DFT results

K4MgTe3O12 (#166) by DD-r²SCANH with spin-orbit coupling -> excess of the smallest direct bandgap over the fundamental bandgap at the DD-r2SCANH level 0.34 eV
PtSi2As2 (#9) by r²SCAN+rVV10 -> density 7.12 g cm⁻³, energy relative to competing phases 13 meV atom⁻¹, E_coh 4.75 eV atom⁻¹, density of states at the Fermi energy 0.01 per eV per atom
rutile VO2 (#136) by r²SCAN -> ΔH_f -2.62 eV atom⁻¹; vs expt.: formation enthalpy = -713 kJ/mol (tetragonal)
BaMnO4 (barium manganese oxide) (#88) by r²SCAN -> largest atom-resolved magnetic moment 0.79 μB, net magnetization 0.13 T, absolute value of the spin polarization at E_F 100 %, energy gain of the FM state over the most stable alternative spin configuration 7 meV per magnetic atom
TlCaI3 (thallium calcium iodide) (#62) by r²SCAN+rVV10 -> ΔH_f -1.39 eV atom⁻¹
Li2EuCu2Ge2 (lithium europium copper germanide) (#166) by GGA-PBE -> largest atom-resolved magnetic moment 6.62 μB, net magnetization 0.61 T, absolute value of the spin polarization at E_F 53 %, energy gain of the FM state over the most stable alternative spin configuration 5 meV per magnetic atom
Li2(BF4)F (#141) by r²SCAN -> net magnetic moment μ 0.00 Bohr magnetons per atom
Y-Mn-Pt compound YMnPt (#62), NSP calculation by r²SCAN -> ΔH_f -0.32 eV atom⁻¹
ZnS (zinc sulfide) (#220) by r²SCAN -> density 4.26 g cm⁻³, energy relative to competing phases 170 meV atom⁻¹, E_coh 3.02 eV atom⁻¹; vs expt.: ZnS (phase not stated): density = 4.088 g/cm³ (single crystal, 300 K), cohesive energy = 3.16 eV per atom
LiCrP2S6 (#13) by GGA-PBE -> largest atom-resolved magnetic moment 2.55 μB, net magnetization 0.00 T, energy gain of the FM state over the most stable alternative spin configuration -57 meV per magnetic atom
LiCr2O4 (lithium chromium oxide) (#26) by r²SCAN+U -> ΔH_f -2.27 eV atom⁻¹
Rb2Pt3Pb4 (Fmmm), no spin by r²SCAN+rVV10 -> theoretical band-gap energy 0.00 eV
W2CoB (tungsten cobalt boride) (#63) by r²SCAN -> rigidity modulus 97.2 GPa, elastic modulus (E) 262 GPa
NaCoAs (sodium cobalt arsenide) (#129) by GGA-PBE -> net magnetic moment μ 0.18 Bohr magnetons per atom
Mg-Au compound MgAu3 (#59) by r²SCAN -> net magnetic moment μ 0.00 Bohr magnetons per atom
Fe2GeS4 (I-42m), transition: Néel by r²SCAN fit to orders, Monte Carlo -> antiferromagnetic ordering temperature T_N by total-energy mapping 447 K
RbGaH2 (rubidium gallium hydride) (#62) by DD-RSH-CAM with spin-orbit coupling -> theoretical difference between the lowest direct and fundamental band gaps (E_dir − E_g) in DD-RSH-CAM 0.04 eV
ScPdGe (P-62m) by r²SCAN -> volume per atom 17.1 Å³ per atom
RbBi2IF6 (#164) by r²SCAN+rVV10 -> volume per atom 18.3 Å³ per atom
KYBe4N4 (potassium yttrium beryllium nitride) (#140) by r²SCAN+rVV10 -> density 3.14 g cm⁻³, energy relative to competing phases 8 meV atom⁻¹, E_coh 5.25 eV atom⁻¹
Mo2ClF5 (I41md) by a study of an altermagnet's splitting in HSE06 (with r²SCAN+U's k-mesh correction) -> mean AM spin splitting at the HSE06 level 0.055 eV
Na2C2O4 (P21/c) by HSE -> theoretical band-gap energy 5.18 eV
Mg3IBr5 (#157) by r²SCAN+rVV10 -> net magnetic moment μ 0.00 Bohr magnetons per atom
Rb3PdH3 (rubidium palladium hydride) (#127) by HSE -> theoretical smallest direct gap 2.55 eV